## surface reaction N2O(ads) → NO(ads) + N(ads) on Cp-covered Ir(111) (1.9 Cp nm⁻²), periodic surface cell of 1.61 square nanometres
harmonic transition-state theory on rev-vdW-DF2 results
remark: this method missed its lab check on clean surfaces' barriers; the layer has a lower arrangement that the search missed; the barrier may be too high, as the path starts above the reactants' lowest state; counts from the reactant's rearranged layer; the top may be too high, as its layer is in a higher form than the reactant's
log10 of the reverse reaction rate per site in s⁻¹ at unit coverages and 300 °C: -1.8
log10 of the reactive sticking probability at 300 °C, assuming no blocking by the layer: -1.8